First-principles data

DFT (PBEsol) gives VCrRbCl6 in P312, #149 a total magnetic moment per atom of 0.67 μB per atom. hybrid DFT (HSE06) predicts that Mo2W3Nb3 in Immm, #71 has an electronic density of states near the Fermi level (within about 0.4 eV) of 0.438 states/eV per atom. r2SCAN+rVV10 gives MoSTe in P63mc a calculated width of the largest electronic gap close to EF of 0.570 eV and a calculated highest occupied to lowest unoccupied eigenvalue gap of 0.570 eV. r2SCAN+D3(BJ) gives the Se_Te defect (site 4 of 4) in V3TaTe8 in P-6m2, #187 (1 in 24) a substitutional energy of -0.56 eV. DFT (PBEsol) gives the neutral V_Sc defect in InAuSc in P-62m, #189 (27-atom cell, from the pure elements) a formation energy of 2.49 eV. DFT (r2SCAN) predicts that Zr6MoHfO16 in I222, #23 has a Mo–neighbour distance averaged over the 6 closest atoms of 2.046 Å. DFT (r2SCAN) predicts that the neutral V_Co defect in Co2Rh7 in P-31m, #162 (27-atom cell) (remark: not the ground state) has an average displacement of first-nearest-neighbor atoms away from the defect site of -0.003 Å and a maximum atomic displacement in the host lattice of 0.044 Å. rev-vdW-DF2 predicts that TaSeS in Pm has a V/N of 20.5 Å^3/atom. WC predicts that the neutral V_Ba defect in Lu2Ba2O5 in Ima2, #46 (36-atom cell) (remark: doubtful) has a total magnetic moment per cell of 0.330 μ_B and a largest local spin magnetic moment μ_spin of 0.091 μ_B. BEEF-vdW predicts that Se substituting for S (5-fold site) in RbUCuS3 in Cmcm (1 in 18) (remark: doubtful: it includes the strain energy of another functional's geometry) has a substitutional energy of 0.42 eV. DFT (r2SCAN) predicts that Sc2SnTe4 in F222, #22 has a density ρ of 5.458 g/cc, a ⟨dNN⟩ of 2.911 Å and a Sn–neighbour distance averaged over the 6 closest atoms of 3.058 Å. DFT (r2SCAN) predicts that NiRhSrSb2 in P4/nmm, #129 has a lattice parameter a of 4.523 Å, a cell parameter along the c axis of 10.36 Å, a density ρ of 7.722 g/cc, a ⟨dNN⟩ of 2.748 Å and a minimum distance between any two atoms of 2.548 Å.